DFT results

(1 0 0)-oriented BaCrO4 surface (space group No. 62), 9.0 Å film
functional: r2SCAN
ionisation energy: 5.8 eV

tetragonal antiperovskite Li2HOCl, nanosheet, 2 layers
functional: HSE06+D3(BJ)
calculated Eg (direct): 1.196 eV

Sc4ZrRu5 (space group P4/mmm), (101) surface, 12.5 Å film
functional: AM05
remark: doubtful: it includes the strain energy of another functional's geometry
surface energy: 2.5 J m-2

(1 1 0)-oriented TaMoNiAl surface (space group No. 216), 8.7 Å film
functional: r2SCAN+rVV10
electron work function: 4.5 eV